Simulation summary

Compound & Case & Functional & Remark & Mean reaction energy per adsorbate for forming the adlayer from N$_{2}$(g), at 0.7 nm⁻² [eV] & Mean reaction energy per adsorbate for forming the adlayer from N$_{2}$(g), at 4.3 nm⁻² [eV] & Mean reaction energy per adsorbate for forming the adlayer from N$_{2}$(g), at 6.4 nm⁻² [eV] \\
\hline
adlayer of atomic N on Al/Cu-terminated θ-CuAl$_{2}$(101) & lateral cell area: 1.41 nm² & r2SCAN+rVV10//rev-vdW-DF2 & not checked against measurements; the surface itself rearranges & -1.30 & -1.20 & -1.19 \\